## β-N₄Si₃, carbon-hydrogen pair (C_Si–Hᵢ), q = -3
r2SCAN results
Bader partial charge q on one silicon atom lying 3.1 Å from the defect center: 3.06 e
Bader partial charge q on one nitrogen atom lying 3.2 Å from the defect center: -2.31 e
Bader partial charge q on one silicon atom lying 3.2 Å from the defect center: 3.08 e
Bader partial charge q on one silicon atom lying 3.3 Å from the defect center: 3.08 e
Bader partial charge q on one nitrogen atom lying 3.4 Å from the defect center: -2.32 e
average Bader charge of 2 N atoms 4.1 Å from the defect center: -2.29 e